Simulation summary

BiTl5Te4 (110) (C2/m), 8.8 Å thick by HSE06 -> calculated band gap 1.46 eV
MgZr2Mo (P4/mmm), (110) surface, 4.8 Å film by HSE06 -> calculated band gap 0.00 eV
NaCl-type ErS by SCAN+rVV10 (remark: not the ground state) -> calculated band gap 0.00 eV
AlYC (110) (Cmcm), 9.7 Å thick by HISS -> calculated band gap 0.00 eV
Y4Ga2O (I4/mmm) by HSE06 -> calculated band gap 0.00 eV
Pb3TeSeBr2 (P-1) by HSE06 -> calculated band gap 1.53 eV
Zr4Mg3, (101) thin film, approx. thickness: 9 Å, orientation: {771} (parent cubic basis), substitution: Cd for outermost Mg by HSE06 -> calculated band gap 0.00 eV
Au3SbBi2, (100) thin film, approximately 14 Å in thickness, {11-20}-oriented in the parent hexagonal frame, arsenic in place of the outermost bismuth by PBEsol -> calculated band gap 0.00 eV
AlB2P2As (100) (I-4m2), 8.6 Å thick by PBEsol+D3(BJ) -> calculated band gap 0.00 eV
NbRuGe (P-6m2), (11-20) surface, 10.6 Å film by MGGAC -> calculated band gap 0.00 eV
SnCdGe2O6 (001) (C2/c), 10.5 Å thick by HSE06 -> calculated band gap 2.65 eV
Co6NbTi5 (010) (Immm), 9.7 Å thick by HSE06 -> calculated band gap 0.00 eV
Bi2S2Se (R-3m), free-standing 2D crystal, number of layers: 1 by HSE06+D3 -> calculated band gap 1.72 eV
Bi2ZnLa6 (10-10) (P-62m), 15.0 Å thick by PBEsol -> calculated band gap 0.00 eV
In5Zr4Sc (110) (P4/mmm), 8.8 Å thick by HSE03 -> calculated band gap 0.00 eV
In2AlTeSe2 (Cm) by r2SCAN+D3(BJ) -> calculated band gap 1.18 eV
FeRh2Co (I-4m2) by HSE06 -> calculated band gap 0.00 eV
spinel Ga2MgO4 by HSE06 -> calculated band gap 5.13 eV
KHBr2 (P6_3/mmc) by r2SCAN+rVV10 -> calculated band gap 5.18 eV
Ti2CrCo (Fm-3m), (110) surface, 6.3 Å film by vdW-DF-C09 -> calculated band gap 0.00 eV
VCaB4 (11-20) (P6/mmm), 9.1 Å thick by HSE06 -> calculated band gap 0.00 eV
Ti3S (010) (Cmcm), 9.2 Å thick by HSE12 -> calculated band gap 0.00 eV [observed: bulk Ti3S (phase not stated): band gap 0 eV (metallic, no gap)]
Ga5Rh2 (001) (C2/c), 3.6 Å thick by PBEsol -> calculated band gap 0.00 eV
Ni7Pd5, (100) thin film, approximately 12 Å in thickness, {10-12}-oriented in the parent hexagonal frame, iron in place of the outermost palladium by PBEsol -> calculated band gap 0.00 eV